Computed values

* Al5CuRu4 [P4/mmm, tetragonal]: DFT (PBEsol) formation energy -0.6 eV per atom
* Cs6Te2SeS [P3]: DFT (r2SCAN) density 4.038 g/cm³, mean distance to the nearest neighbour 3.373 Å, lattice constant a 9.619 Å, lattice constant c 5.972 Å, mean distance from the Cs site to its first shell of neighbours 4.130 Å
* ZnCdSr [P4/nmm, tetragonal]: AM05 density of states within about 0.2 eV of the Fermi level 0.660 states/eV per atom
* Ni5V [P-62m, hexagonal]: PBEsol+DMFT largest lasting moment of a d shell in the paramagnet 0.281 μB, largest instantaneous moment of a d shell 1.921 μB, mass enhancement of the quasiparticles 1.535
* Al3GaCu2 [P-4m2, tetragonal]: GAM formation energy 0.3 eV per atom
* SnCaSr2Te3Se [Pm, monoclinic]: DFT (r2SCAN) mean electronic relative permittivity 7.249, long-wavelength refractive index (mean over directions) 2.692
* Ga2Zn3Pd3Ba3Si [Cm, monoclinic]: PET-OMAD-S (machine-learned potential) transverse speed of sound in a polycrystal 1.745 km/s, elastic Debye temperature 203.3 K
* GaZrSc [I4mm, tetragonal]: AM05 volume 20 Å³ per atom
* Zr3Zn [Pmm2, orthorhombic]: rev-vdW-DF2 calculated band gap 0.0 eV
* MgCdZnWO6 [R3]: DFT (r2SCAN) volume 11 Å³ per atom
* Cd2Zn2KAs3 [R-3m, rhombohedral]: DFT (r2SCAN) density of states within about 0.2 eV of the Fermi level 0.051 states/eV per atom
* W4InAlCu2O16 [C2, monoclinic]: DFT (PBEsol) (remark: doubtful) static dielectric constant 20
* Zn2CdBe3Se6 [P3m1, trigonal]: GW (G₀W₀@HSE06) calculated band gap 2.8 eV
* NaLuSe2 [R-3m]: hybrid DFT (HSE06) (remark: without LO-TO splitting) highest zone-center phonon frequency 189 cm⁻¹
* InTa3 [P4/mmm, tetragonal], +0.8% uniaxial strain along [001]: HSE12s calculated band gap 0.0 eV
* CaZnP [C2/m]: GW (G₀W₀@r²SCAN) calculated band gap 1.3 eV